DFT results

r²SCAN+rVV10, against HSE06's band edges run on Mg2ZnTe3 (Cc), interstitial H finished: ionisation energy of the defect's deepest level with respect to the closer band edge = 1.20 eV, donor transition level below the conduction band minimum = 1.73 eV, acceptor level above the VBM = 1.20 eV, formation energy of interstitial H⁺ with the Fermi level at the valence band maximum = 0.80 eV
r²SCAN+rVV10, against HSE06's band edges run on copper iodide (CuI) (P-3m1), point defect H(i) finished: ionisation energy of the defect's deepest level with respect to the closer band edge = 1.47 eV, donor transition level below the conduction band minimum = 2.42 eV, acceptor level above the VBM = 1.48 eV, formation energy of interstitial H⁺ with the Fermi level at the valence band maximum = 1.16 eV
r²SCAN+rVV10, against HSE06's band edges run on C12F10 (Fdd2), point defect B(C) finished: ionisation energy of the defect's deepest level with respect to the closer band edge = 1.97 eV, donor transition level below the conduction band minimum = 4.80 eV, acceptor level above the VBM = 2.97 eV, classical capture barrier height in the configuration coordinate diagram = 6.32 eV, acceptor-related photoluminescence band maximum ħω_max = 2.68 eV
r²SCAN, against HSE06's band edges run on Li2CdSiSe4 (Pna21), Ag on Cd's site finished: ionisation energy of the defect's deepest level with respect to the closer band edge = 1.11 eV, depth of the impurity acceptor level above the top of the valence band = 1.11 eV
r²SCAN, against HSE06's band edges run on MgZn2In3Al4SnSbN12 (P1), point defect V(N) finished: ionisation energy of the defect's deepest level with respect to the closer band edge = 0.15 eV
r²SCAN, against HSE06's band edges run on inverse spinel Mg2TiO4 (Imma), point defect V(O) finished: ionisation energy of the defect's deepest level with respect to the closer band edge = 0.97 eV
r²SCAN, against HSE06's band edges run on ordered In0.25Al0.75P (Pmc21), point defect Si(P) finished: ionisation energy of the defect's deepest level with respect to the closer band edge = 0.70 eV, depth of the impurity acceptor level above the top of the valence band = 0.70 eV
a hydrogen-like model (on r²SCAN's band mass) run on CuGaTeS (Cc), point defect P(S) (remark: a hydrogen-like estimate) finished: ionisation energy of the defect's deepest level with respect to the closer band edge = 0.04 eV, acceptor level above the VBM = 0.04 eV
r²SCAN+rVV10, against HSE06's band edges run on K5AgO2S (P4/mmm), point defect N(O) finished: ionisation energy of the defect's deepest level with respect to the closer band edge = 0.84 eV, donor transition level below the conduction band minimum = 2.09 eV, acceptor level above the VBM = 2.30 eV
r²SCAN, against HSE06's band edges run on alpha-PbO2-type GeO2, point defect Cu(i) finished: ionisation energy of the defect's deepest level with respect to the closer band edge = 1.43 eV
r²SCAN+rVV10, against HSE06's band edges run on indium aluminum arsenide (In2AlAs3) (I-4m2), point defect Ge(As) finished: ionisation energy of the defect's deepest level with respect to the closer band edge = 0.24 eV, acceptor level above the VBM = 0.24 eV, classical capture barrier height in the configuration coordinate diagram = 1.64 eV, acceptor-related photoluminescence band maximum ħω_max = 0.78 eV
r²SCAN, against HSE06's band edges run on Na4Ag4GaAl7O16 (P1), point defect Be(Al) finished: ionisation energy of the defect's deepest level with respect to the closer band edge = 1.55 eV, acceptor level above the VBM = 1.55 eV
r²SCAN+rVV10, against HSE06's band edges run on Ag2PbAl2Sn3S8 (P21/c), point defect In(Sn) finished: ionisation energy of the defect's deepest level with respect to the closer band edge = 0.80 eV, donor transition level below the conduction band minimum = 1.03 eV, acceptor level above the VBM = 0.80 eV
r²SCAN+rVV10, against HSE06's band edges run on BiW2Se3SBr2Cl (P-1), point defect As(Se) finished: ionisation energy of the defect's deepest level with respect to the closer band edge = 0.14 eV, acceptor level above the VBM = 0.14 eV
a hydrogen-like model (on r²SCAN+rVV10's band mass) run on Zn2Sn2SbP3 (C2), point defect Al(Sn) (remark: a hydrogen-like estimate) finished: ionisation energy of the defect's deepest level with respect to the closer band edge = 0.02 eV, Al acceptor binding energy measured from the VBM = 0.02 eV
r²SCAN, against HSE06's band edges run on mullite-type Bi2Al4O9, point defect F(i) finished: ionisation energy of the defect's deepest level with respect to the closer band edge = 0.91 eV, acceptor level above the VBM = 0.91 eV
r²SCAN+rVV10, against HSE06's band edges run on orthorhombic antiperovskite Ba3GeO, point defect H(i) finished: ionisation energy of the defect's deepest level with respect to the closer band edge = 0.15 eV, donor transition level below the conduction band minimum = 0.15 eV, acceptor level above the VBM = 0.43 eV, formation energy of interstitial H⁺ with the Fermi level at the valence band maximum = 0.33 eV
r²SCAN+rVV10, against HSE06's band edges run on silver cadmium aluminum selenide (AgCd2AlSe4) (I-42m), point defect As(Se) finished: ionisation energy of the defect's deepest level with respect to the closer band edge = 0.84 eV, acceptor level above the VBM = 1.02 eV, classical capture barrier height in the configuration coordinate diagram = 0.39 eV, acceptor-related photoluminescence band maximum ħω_max = 0.60 eV
a hydrogen-like model (on r²SCAN's band mass) run on strontium iridium tantalum oxide (Sr2IrTaO6) (I4/m), point defect Na(Sr) (remark: a hydrogen-like estimate) finished: ionisation energy of the defect's deepest level with respect to the closer band edge = 0.07 eV, depth of the impurity acceptor level above the top of the valence band = 0.07 eV